| Crystal | Space group | Functional | Static dielectric constant | experiment |
|---|---|---|---|---|
| Cs2MgTe2 (cesium magnesium telluride) | No. 36 | r2SCAN+rVV10 | 7.7 | - |
| MgTiMoO6 (magnesium titanium molybdenum oxide) | No. 146 | r2SCANh | 25.3 | - |
| BaTi2O5 (barium titanium oxide) | No. 5 | r2SCAN | 34.0 | static permittivity 182 (ceramic, 253 K, at 1 MHz) |
| zinc-blende GaAs | - | HSEsol | 12.7 | static permittivity 12.5 (DC) |
| Li4MgPtS4 | C2/m | HSEsol | 9.9 | - |
| SiC | No. 205 | r2SCANh | 13.8 | SiC (α, wurtzite type): static permittivity 10.2 (at 1 MHz) |
| CrWO5 | P4/n | r2SCAN+U, with HSE06's ε∞ | 43.7 | - |
| CdZnSi2As4 | No. 82 | r2SCANh | 12.4 | - |